Calculated properties

compound; case; theory; remark; result
low-cristobalite SiO2 (101) facet terminated by single silanols at 4.9/nm²; "surface O atom (bonded to H and Si, and to Sn of the adsorbate; 0.3 Å below the adsorbate-free surface's top heavy atom; one of 2 alike) beside intact adsorbed SnF4, θ = 0.61 nm⁻²"; HSE06 ΔSCF on r2SCAN+rVV10 geometries; its lab check passed, but had no case like this; "O 1s XPS binding energy referred to the vacuum level of the surface before adsorption and calibrated to a single measured peak 539.73 eV; O 1s core-level shift with respect to the substrate line 1.78 eV"
non-crystalline InGaZnO4 carrying 6.9 OH per nm² of surface; "surface O atom (bonded to H and Ga, and to Ti of the adsorbate; 0.9 Å below the adsorbate-free surface's top heavy atom) beside the adsorbed product of the step O-H* + TiCl4 → O-TiCl3* + HCl, θ = 0.86 nm⁻²"; PBEsol ΔSCF on r2SCAN+rVV10 geometries; "its lab check passed, but had no case like this; one small patch, and a learned potential made the glass; the surface is metastable, as it has a lower form; the product may have lower forms"; "O 1s XPS binding energy referred to the vacuum level of the surface before adsorption and calibrated to a single measured peak 536.89 eV; O 1s core-level shift with respect to the substrate line 2.25 eV"
Si(100)-(2×1), with one H on each dimer atom; "O atom (in C3H9HfO3; bonded to C and Hf; one of 3 alike) of the adsorbed product of the step Si-H* + Hf(OMe)4 → Si-Hf(OMe)3* + MeOH, coverage 0.85 per nm²"; r2SCAN ΔSCF on r2SCAN+rVV10 geometries; "its lab check passed, but had no case like this; the product may have lower forms"; O 1s XPS binding energy referred to the vacuum level of the surface before adsorption and calibrated to a single measured peak 536.71 eV
non-crystalline HfO2 carrying 6.7 OH per nm² of surface; "surface O atom (bonded to 3 Hf; 3.9 Å below the adsorbate-free surface's top heavy atom) beside reacted F2 (split into 2 × F (on Hf)), θ = 0.84 nm⁻²"; PBEsol ΔSCF on r2SCAN+rVV10 geometries; "its lab check passed, but had no case like this; one small patch, and a learned potential made the glass; other products may be lower"; "O 1s XPS binding energy referred to the vacuum level of the surface before adsorption and calibrated to a single measured peak 534.37 eV; O 1s core-level shift with respect to the substrate line -0.14 eV"
amorphous Si3N4 (NH2: 4.3 nm⁻², NH: 4.3 nm⁻²); "O atom (in C7H6O; bonded to C, and to Si of the surface) of reacted benzaldehyde (inserted into a surface Si-N bond), θ = 0.86 nm⁻²"; r2SCAN ΔSCF on r2SCAN+rVV10 geometries; "its lab check passed, but had no case like this; one small patch, and a learned potential made the glass; the surface is metastable, as it has a lower form; other products may be lower"; O 1s XPS binding energy referred to the vacuum level of the surface before adsorption and calibrated to a single measured peak 536.52 eV
Ir(111)-(2×2) with 0.25 ML of O in fcc sites; "surface O atom (bonded to Ir, and to C of the adsorbate; 0.8 Å above the adsorbate-free surface's top heavy atom) beside reacted dicobalt hexacarbonyl tert-butylacetylene (split into C10H10Co2O4 (on Ir), CO (on Ir and O) and CO2 (with O from the slab, with no bond to the surface)), θ = 0.98 nm⁻²"; RPBE ΔSCF on r2SCAN+rVV10 geometries; "its lab check passed, but had no case like this; other products may be lower"; O 1s core-level binding energy relative to EF (calibrated against one experimental peak) 530.31 eV
Ru(0001)/a-SiO2/Ru(0001) MIM structure with 1.1 added oxygen atoms per nm²; "O atom (bonded to 2 Si at 1.61 to 1.62 Å with an angle of 146°; 2.5 Å from the defect's centre; 3.5 Å into the amorphous SiO2 from the electrode's outer plane) at F on O's site (2.4 Å into the amorphous SiO2 from the electrode's outer plane) in a stack"; LAK ΔSCF on r2SCAN geometries; "atoms' shifts narrowly missed their lab check; one small model of the interface; the oxide's binding energies are probably too high"; O 1s core-level binding energy referenced to EF and calibrated against one experimental peak 532.92 eV
bare alpha-Al2O3 (0001); "surface O atom (bonded to 3 Al, and to Al of the adsorbate; level with the adsorbate-free surface's top heavy atom; one of 3 alike) beside reacted AlHMe2 (split into CH3Al (on O), H (on Al) and CH3 (on Al)), θ = 0.73 nm⁻²"; PBEsol ΔSCF on r2SCAN+rVV10 geometries; "its lab check passed, but had no case like this; other products may be lower"; "O 1s XPS binding energy referred to the vacuum level of the surface before adsorption and calibrated to a single measured peak 536.23 eV; O 1s core-level shift with respect to the substrate line 0.76 eV"